Calculated properties

monoclinic PdCo3SiGe3 (space group Cm, #8), (100) biaxial strain, ε = -1.6%
functional: MACE-MPA-0 (machine-learned potential)
strain energy per atom: 4.491 meV per atom
average in-plane stress (σxx + σyy)/2 (tensile > 0): -3.311 GPa

orthorhombic Ba3Sn5 (space group Cmcm, #63), (001) biaxial strain, ε = +1%
functional: PET-MAD-S 1.6 (machine-learned potential)
strain energy per atom: 1.294 meV per atom
average in-plane stress (σxx + σyy)/2 (tensile > 0): 0.565 GPa

rhombohedral InGa2B2Bi5 (space group R3m, #160), (0001) biaxial strain, ε = +1.2%
functional: r2SCAN
remark: doubtful
strain energy per atom: 2.178 meV per atom

monoclinic Ga7AlAs2Sb6 (space group Pm, #6), (001) biaxial strain, ε = +1.6%
functional: PBEsol
strain energy per atom: 3.212 meV per atom
average in-plane stress (σxx + σyy)/2 (tensile > 0): 1.242 GPa

tetragonal BaCaCuZn4Ge3 (space group P-4m2, #115), (001) biaxial strain, ε = +3%
functional: PET-OMat-S (machine-learned potential)
strain energy per atom: 5.579 meV per atom
average in-plane stress (σxx + σyy)/2 (tensile > 0): 1.345 GPa

trigonal InGeP (space group P3m1, #156), (0001) biaxial strain, ε = +1.5%
functional: SG4
strain energy per atom: 4.331 meV per atom
average in-plane stress (σxx + σyy)/2 (tensile > 0): 1.950 GPa

CuBi (space group Pmma), +1% biaxial strain in the (001) plane
functional: rev-vdW-DF2
strain energy per atom: 1.766 meV per atom
average in-plane stress (σxx + σyy)/2 (tensile > 0): 1.383 GPa

rhombohedral In6GaN7 (space group R3, #146), uniaxial strain ∥ [1-100]: +2.4%, transverse dimensions constant
functional: r2SCAN
strain energy per atom: 6.120 meV per atom
uniaxial stress (tension positive): 5.644 GPa

eta-AuSn4 (space group Ccce, #68), +2.4% axial strain in the [100] direction
functional: r2SCAN
remark: doubtful
strain energy per atom: 2.592 meV per atom

L10 NiFe (space group P4/mmm, #123), shear strain of +3.38% between the [001] and [100] directions
functional: PET-OMat-S (machine-learned potential)
strain energy per atom: 4.888 meV per atom
shear stress τ: 4.135 GPa

tetragonal Ge3SnSe2Te2 (space group P4mm, #99), uniaxial strain ∥ [110]: +1.6%, transverse dimensions constant
functional: r2SCAN
strain energy per atom: 2.579 meV per atom
uniaxial stress (tension positive): 2.011 GPa

cubic MgZnCo4S8 (space group F-43m, #216), (111) biaxial strain, ε = -2%
functional: CHGNet 0.3.0 (machine-learned potential)
strain energy per atom: 4.597 meV per atom
average in-plane stress (σxx + σyy)/2 (tensile > 0): -2.152 GPa

cubic perovskite SrVO3, shear strain of +2.25% between the [110] and [001] directions
functional: revTPSS
remark: doubtful
strain energy per atom: 2.129 meV per atom
shear stress τ: 2.656 GPa

triclinic C7H7ClO4 (space group P-1, #2), (010) biaxial strain, ε = +3%
functional: rVV10
strain energy per atom: 1.056 meV per atom
average in-plane stress (σxx + σyy)/2 (tensile > 0): 0.540 GPa

tetragonal SrCa4Ag5 (space group P4/mmm, #123), (001) plane strained biaxially by +1%, remaining dimensions unchanged
functional: r2SCAN
strain energy per atom: 1.524 meV per atom
average in-plane stress (σxx + σyy)/2 (tensile > 0): 0.887 GPa

cubic Ti3GaC (space group Pm-3m, #221), (001) biaxial strain, ε = -1.5%
functional: PET-OMat-S (machine-learned potential)
strain energy per atom: 7.033 meV per atom
average in-plane stress (σxx + σyy)/2 (tensile > 0): -5.330 GPa

rhombohedral CoNi3GeSi3 (space group R3, #146), (0001) plane strained biaxially by +3%, remaining dimensions unchanged
functional: SevenNet-l3i5 (machine-learned potential)
strain energy per atom: 20.68 meV per atom
average in-plane stress (σxx + σyy)/2 (tensile > 0): 8.627 GPa

Mg4Mo3WN8 (space group Imm2), -3% biaxial strain in the (001) plane
functional: MACE-MPA-0 (machine-learned potential)
strain energy per atom: 23.71 meV per atom
average in-plane stress (σxx + σyy)/2 (tensile > 0): -12.98 GPa

tetragonal MoPd4 (space group I4/m, #87), (001) biaxial strain, ε = +2%
functional: MACE-MPA-0 (machine-learned potential)
strain energy per atom: 6.740 meV per atom
average in-plane stress (σxx + σyy)/2 (tensile > 0): 3.373 GPa

monoclinic Nb2SnReSe8 (space group Cm, #8), +2.25% axial strain in the [010] direction
functional: rev-vdW-DF2
strain energy per atom: 3.213 meV per atom
uniaxial stress (tension positive): 2.154 GPa

KNbO3 (space group Pm-3m), -0.5% uniaxial strain along [001]
functional: LDA
strain energy per atom: 0.420 meV per atom
uniaxial stress (tension positive): -2.196 GPa

tetragonal Ti3Mo5 (space group P4/mmm, #123), (110) biaxial strain, ε = +2.4%
functional: r2SCAN+SOC
remark: doubtful
strain energy per atom: 12.50 meV per atom

B2 PdAl (space group Pm-3m), -0.5% uniaxial strain along [111]
functional: EAM (force field)
strain energy per atom: 0.139 meV per atom
uniaxial stress (tension positive): -0.557 GPa

LN-type zinc metastannate, +2.4% axial strain in the [1-100] direction
functional: rigid-ion Morse (force field)
strain energy per atom: 4.735 meV per atom
uniaxial stress (tension positive): 5.669 GPa